{"formula": "Ir3RuAcCa", "sg": "No. 160", "xc": "GGA-PBE", "total magnetic moment per atom [μ_B/atom]": 0.00}
{"formula": "AuPtNb", "sg": "No. 59", "xc": "GGA-PBEsol", "total magnetic moment per atom [μ_B/atom]": 0.00}
{"formula": "AlZn6Li", "sg": "No. 225", "xc": "GGA-PBE", "total magnetic moment per atom [μ_B/atom]": 0.00}
{"formula": "Bi2AgNa2", "sg": "No. 38", "xc": "r2SCAN meta-GGA", "total magnetic moment per atom [μ_B/atom]": 0.00}
{"formula": "ZrTiS6", "sg": "Pm", "xc": "HSE06+D3", "total magnetic moment per atom [μ_B/atom]": 0.00}
{"formula": "CaCdPb", "sg": "P-62m", "xc": "r2SCAN meta-GGA", "total magnetic moment per atom [μ_B/atom]": 0.00}
{"formula": "Zn2(SO4)S", "sg": "P21", "xc": "r2SCAN meta-GGA", "total magnetic moment per atom [μ_B/atom]": 0.00}
{"formula": "WTeO6", "sg": "No. 14", "xc": "HSE06 hybrid DFT", "total magnetic moment per atom [μ_B/atom]": 0.00}
{"formula": "NaRbHF", "sg": "No. 129", "xc": "r2SCAN+rVV10", "total magnetic moment per atom [μ_B/atom]": 0.00}
{"formula": "NiTa2H", "sg": "No. 12", "xc": "r2SCAN meta-GGA", "total magnetic moment per atom [μ_B/atom]": 0.00}
{"formula": "BaNbO2N", "sg": "P4mm", "xc": "GGA-PBEsol", "total magnetic moment per atom [μ_B/atom]": 0.00}
{"formula": "lautite (CuAsS)", "sg": "Pnma", "xc": "r2SCAN+D4", "total magnetic moment per atom [μ_B/atom]": 0.00}
{"formula": "Ni3P", "sg": "No. 146", "xc": "r2SCAN meta-GGA", "total magnetic moment per atom [μ_B/atom]": 0.00}
{"formula": "Hf2N2IBr", "sg": "No. 25", "xc": "HSE06+D3", "total magnetic moment per atom [μ_B/atom]": 0.00}
{"formula": "Nb2NaKO6", "sg": "No. 160", "xc": "r2SCAN meta-GGA", "total magnetic moment per atom [μ_B/atom]": 0.00}
{"formula": "ZrRbSe2", "sg": "No. 166", "xc": "r2SCAN+rVV10", "total magnetic moment per atom [μ_B/atom]": 0.00}